Computed values

crystal	space group	system	functional	result	experimental value
HfGe2N4	P63/mmc	-	DFT-r2SCAN	density ρ 7.10 g/cc; E_compound − E_competing phases 148 meV atom⁻¹; energy of cohesion 5.34 eV/atom	-
HfMoRu	Pnma	-	DFT-r2SCAN	net magnetization 0.00 Bohr magnetons per atom	-
Fe3GaO4F4	Pmc21	transition: Néel	HSE06 fit to orders	Weiss temperature θ from exchange constants fitted to HSE06 spin-configuration energies -743 K	-
V2AlAs3	P63/mcm	-	r2SCAN+rVV10	heat of formation -0.48 eV/atom	-
Mo3Co4ZnGe4	I-42m	-	r2SCAN+rVV10	net magnetization 0.00 Bohr magnetons per atom	-
Ti2V3N5	C2/m	(40-3) face	DFT-r2SCAN	γ_surf 1.50 J m⁻²	-
BeAl2O4 (beryllium aluminate)	Fd-3m	compare: structure	PBEsol against the same structure relaxed again	E − E_ref (PBEsol, ref: lower-energy structure in the trial report) 51 meV atom⁻¹	-
CsGe	I41/acd	-	DFT-r2SCAN	density ρ 4.37 g/cc; E_compound − E_competing phases 12 meV atom⁻¹; energy of cohesion 2.59 eV/atom	CsGe (cubic, P-43n): density 4.28 g/cm³
CsEuScF7	Cmcm	-	r2SCAN+rVV10	density ρ 4.64 g/cc; E_compound − E_competing phases 48 meV atom⁻¹; energy of cohesion 5.29 eV/atom	-
KMoO2	R-3m	-	DFT-HSE06	calculated Eg 2.96 eV	-
Mg8GeSi3O16	P-4m2	-	DFT-r2SCAN	heat of formation -2.91 eV/atom	-
YFeSiO5	C2/c	-	DFT-r2SCAN	net magnetization 0.00 Bohr magnetons per atom	-